| crystal | space group | method | r2SCAN electron-phonon coupling constant λ at a doping of 0.1 electrons per atom | Allen-Dynes logarithmic average frequency ω_ln for n-type doping of 0.1 carriers per atom, calculated with r2SCAN [meV] | T_c (anisotropic, r2SCAN, 0.1 e⁻/atom doping) [K] | r2SCAN-calculated critical temperature for superconductivity at an electron doping level of 0.1 per atom [K] |
|---|---|---|---|---|---|---|
| Li2SrSiTe4 | P3121 | r²SCAN | 2.39 | 4.0 | 9.3 | 9.3 |
| Ge3Si | P-4m2 | r²SCAN | 0.43 | 15.3 | 0.9 | 0.8 |